First-principles data

r2SCAN meta-GGA predicts that PtAl (space group C2/m, #12) has an unscreened intraband plasma energy of 4.99 eV, a minimum unscreened plasma energy over polarizations of 3.10 eV, a lowest plasmon energy ħω_pl of 21.00 eV, a solar absorptance at zero transmittance of 47 %, a fraction of daylight transmitted by a 10-nm-thick film of 23 % and a width of the photon-energy range with hyperbolic dispersion of 0.30 eV. r2SCAN meta-GGA gives LaPt2Al (space group Pnma) an unscreened intraband plasma energy of 3.26 eV, a minimum unscreened plasma energy over polarizations of 2.95 eV, a lowest plasmon energy ħω_pl of 12.27 eV, a solar absorptance at zero transmittance of 43 %, a fraction of daylight transmitted by a 10-nm-thick film of 23 % and a width of the photon-energy range with hyperbolic dispersion of 0.00 eV. r2SCAN meta-GGA predicts that Sc2GaSi2 (space group P4/mbm) has an unscreened intraband plasma energy of 3.78 eV, a minimum unscreened plasma energy over polarizations of 3.39 eV, a lowest plasmon energy ħω_pl of 15.85 eV, a solar absorptance at zero transmittance of 44 %, a fraction of daylight transmitted by a 10-nm-thick film of 18 % and a width of the photon-energy range with hyperbolic dispersion of 0.00 eV. r2SCAN meta-GGA gives Ag$_{4}$Se (space group I4/m, #87) an unscreened intraband plasma energy of 3.31 eV, a minimum unscreened plasma energy over polarizations of 2.69 eV, a solar absorptance at zero transmittance of 50 %, a fraction of daylight transmitted by a 10-nm-thick film of 32 %, a width of the photon-energy range with hyperbolic dispersion of 0.00 eV and an average interband ε₂ between 800 and 2500 nm of 24. r2SCAN meta-GGA gives Y$_{6}$Ag$_{2}$Zn (space group Immm, #71) an unscreened intraband plasma energy of 1.82 eV, a minimum unscreened plasma energy over polarizations of 1.62 eV, a lowest plasmon energy ħω_pl of 11.80 eV, a −ε′/ε″ (633 nm) of 0.27, a solar absorptance at zero transmittance of 41 % and a fraction of daylight transmitted by a 10-nm-thick film of 29 %. r2SCAN meta-GGA predicts that PtAuGa$_{2}$ (space group C2/m, #12) has an unscreened intraband plasma energy of 7.66 eV, a minimum unscreened plasma energy over polarizations of 5.26 eV, a lowest plasmon energy ħω_pl of 12.76 eV, a −ε′/ε″ (633 nm) of 0.62, a solar absorptance at zero transmittance of 31 % and a fraction of daylight transmitted by a 10-nm-thick film of 33 %. r2SCAN meta-GGA gives Nb$_{14}$RhSn (space group Cmmm, #65) an unscreened intraband plasma energy of 4.29 eV, a minimum unscreened plasma energy over polarizations of 3.42 eV, a lowest plasmon energy ħω_pl of 20.52 eV, a −ε′/ε″ (633 nm) of 0.34, a solar absorptance at zero transmittance of 32 % and a fraction of daylight transmitted by a 10-nm-thick film of 19 %. r2SCAN meta-GGA predicts that Sr$_{2}$Ni$_{2}$Ag (space group Immm, #71) has an unscreened intraband plasma energy of 3.59 eV, a minimum unscreened plasma energy over polarizations of 3.11 eV, a lowest plasmon energy ħω_pl of 7.16 eV, a −ε′/ε″ (633 nm) of 0.08, a solar absorptance at zero transmittance of 46 % and a fraction of daylight transmitted by a 10-nm-thick film of 31 %. r2SCAN meta-GGA predicts that SrMg$_{2}$Rh$_{2}$B (space group P4/mmm, #123) has an unscreened intraband plasma energy of 3.86 eV, a minimum unscreened plasma energy over polarizations of 3.61 eV, a lowest plasmon energy ħω_pl of 1.87 eV, a width of the transparent window on the high-energy side of the plasmon of 0.00 eV, a −ε′/ε″ (633 nm) of 0.04 and a solar absorptance at zero transmittance of 50 %. r2SCAN meta-GGA predicts that Hf$_{2}$ZnGe (space group P2$_{1}$/m, #11) has an unscreened intraband plasma energy of 4.15 eV, a minimum unscreened plasma energy over polarizations of 2.70 eV, a lowest plasmon energy ħω_pl of 17.44 eV, a solar absorptance at zero transmittance of 50 %, a fraction of daylight transmitted by a 10-nm-thick film of 31 % and a width of the photon-energy range with hyperbolic dispersion of 0.00 eV. r2SCAN meta-GGA predicts that Nb6VW2 (space group C2/m) has an unscreened intraband plasma energy of 6.31 eV, a minimum unscreened plasma energy over polarizations of 5.51 eV, a lowest plasmon energy ħω_pl of 10.70 eV, a −ε′/ε″ (633 nm) of 0.14, a solar absorptance at zero transmittance of 32 % and a fraction of daylight transmitted by a 10-nm-thick film of 18 %. r2SCAN meta-GGA gives TaNi$_{4}$Zn$_{5}$ (space group P4/mmm, #123) an unscreened intraband plasma energy of 4.51 eV, a minimum unscreened plasma energy over polarizations of 3.97 eV, a lowest plasmon energy ħω_pl of 15.76 eV, a −ε′/ε″ (633 nm) of 0.49, a solar absorptance at zero transmittance of 37 % and a fraction of daylight transmitted by a 10-nm-thick film of 34 %. r2SCAN meta-GGA gives Na$_{6}$BaHg$_{2}$ (space group P4/mmm, #123) an unscreened intraband plasma energy of 3.79 eV, a minimum unscreened plasma energy over polarizations of 3.49 eV, a lowest plasmon energy ħω_pl of 6.80 eV, a −ε′/ε″ (633 nm) of 4.0, a solar absorptance at zero transmittance of 16 % and a fraction of daylight transmitted by a 10-nm-thick film of 67 %. r2SCAN meta-GGA gives Hf$_{2}$Au$_{6}$Zn (space group C2/m, #12) an unscreened intraband plasma energy of 3.99 eV, a minimum unscreened plasma energy over polarizations of 3.25 eV, a lowest plasmon energy ħω_pl of 11.88 eV, a solar absorptance at zero transmittance of 46 %, a fraction of daylight transmitted by a 10-nm-thick film of 26 % and a width of the photon-energy range with hyperbolic dispersion of 0.00 eV. r2SCAN meta-GGA gives Y$_{4}$PdAg$_{2}$Al (space group R-3m, #166) an unscreened intraband plasma energy of 3.86 eV, a minimum unscreened plasma energy over polarizations of 3.50 eV, a lowest plasmon energy ħω_pl of 11.82 eV, a −ε′/ε″ (633 nm) of 0.21, a solar absorptance at zero transmittance of 43 % and a fraction of daylight transmitted by a 10-nm-thick film of 40 %. r2SCAN meta-GGA predicts that Mg$_{5}$Ni$_{6}$Ge (space group Immm, #71) has an unscreened intraband plasma energy of 5.03 eV, a minimum unscreened plasma energy over polarizations of 4.76 eV, a lowest plasmon energy ħω_pl of 15.03 eV, a −ε′/ε″ (633 nm) of 0.42, a solar absorptance at zero transmittance of 38 % and a fraction of daylight transmitted by a 10-nm-thick film of 39 %. r2SCAN meta-GGA predicts that ZrAg$_{2}$Au (space group I-4m2, #119) has an unscreened intraband plasma energy of 4.45 eV, a minimum unscreened plasma energy over polarizations of 3.70 eV, a lowest plasmon energy ħω_pl of 11.26 eV, a −ε′/ε″ (633 nm) of 0.19, a solar absorptance at zero transmittance of 43 % and a fraction of daylight transmitted by a 10-nm-thick film of 36 %. r2SCAN meta-GGA predicts that YPd$_{9}$Bi$_{2}$ (space group P4/mmm, #123) has an unscreened intraband plasma energy of 2.91 eV, a minimum unscreened plasma energy over polarizations of 2.25 eV, a −ε′/ε″ (633 nm) of 0.05, a solar absorptance at zero transmittance of 40 %, a fraction of daylight transmitted by a 10-nm-thick film of 17 % and a width of the photon-energy range with hyperbolic dispersion of 0.00 eV. r2SCAN+rVV10 predicts that SrAgCl$_{4}$ (space group Pmmn, #59) has an unscreened intraband plasma energy of 2.28 eV, a minimum unscreened plasma energy over polarizations of 0.21 eV, a lowest plasmon energy ħω_pl of 2.41 eV, a threshold photon energy ħω_ib for interband absorption of 0.45 eV, a width of the transparent window on the high-energy side of the plasmon of 3.22 eV and a solar absorptance at zero transmittance of 73 %. r2SCAN meta-GGA predicts that Ac$_{2}$Ir$_{5}$B$_{4}$ (space group Fmmm, #69) has an unscreened intraband plasma energy of 2.80 eV, a minimum unscreened plasma energy over polarizations of 1.64 eV, a lowest plasmon energy ħω_pl of 14.63 eV, a solar absorptance at zero transmittance of 50 %, a fraction of daylight transmitted by a 10-nm-thick film of 23 % and a width of the photon-energy range with hyperbolic dispersion of 0.12 eV. r2SCAN meta-GGA predicts that BaRh$_{2}$BiSb (space group P2$_{1}$/m, #11) has an unscreened intraband plasma energy of 3.47 eV, a minimum unscreened plasma energy over polarizations of 1.96 eV, a lowest plasmon energy ħω_pl of 11.45 eV, a −ε′/ε″ (633 nm) of 0.22, a solar absorptance at zero transmittance of 44 % and a fraction of daylight transmitted by a 10-nm-thick film of 39 %. r2SCAN meta-GGA predicts that MnCuZn$_{2}$ (space group P4/mmm, #123) has an unscreened intraband plasma energy of 6.28 eV, a minimum unscreened plasma energy over polarizations of 6.14 eV, a lowest plasmon energy ħω_pl of 13.41 eV, a −ε′/ε″ (633 nm) of 0.78, a solar absorptance at zero transmittance of 30 % and a fraction of daylight transmitted by a 10-nm-thick film of 32 %. r2SCAN meta-GGA predicts that FeNiAu$_{2}$ (space group P4mm, #99) has an unscreened intraband plasma energy of 6.50 eV, a minimum unscreened plasma energy over polarizations of 6.15 eV, a −ε′/ε″ (633 nm) of 0.48, a solar absorptance at zero transmittance of 31 %, a fraction of daylight transmitted by a 10-nm-thick film of 25 % and a width of the photon-energy range with hyperbolic dispersion of 0.00 eV. r2SCAN meta-GGA predicts that RuRhCuSi (space group F-43m, #216) has an unscreened intraband plasma energy of 5.72 eV, a lowest plasmon energy ħω_pl of 20.26 eV, a −ε′/ε″ (633 nm) of 0.10, a solar absorptance at zero transmittance of 39 %, a fraction of daylight transmitted by a 10-nm-thick film of 29 % and an average interband ε₂ between 800 and 2500 nm of 31.